Calculated properties

According to PBEsol, Al2GaP3O12 in #5 (remark: doubtful: it includes the strain energy of another functional's geometry) has an energy of mixing from GaPO4 and AlPO4 in the P3121 structure of 0.371 meV/atom.